Computed values

Ga2NP [#156], (11-20)-oriented surface, thickness t = 5.3 Å
functional: GGA-PBE
conduction band minimum below the vacuum level: 4.31 eV